interstitial C near the interface of SiO2 on 4H-SiC(11-20) (0.9 Å into the 4H-SiC from interface 1, bonded to 1 C + 2 Si at charge +2, bonded to 1 C + 3 Si at charge -2) was studied in HISS (remark: one site in one model; the defect moves or rebonds away from this site; the same calculation in HSE06 missed its lab check), where its ε(+2/+1) − E_VBM, 4H-SiC equals 0.04 eV.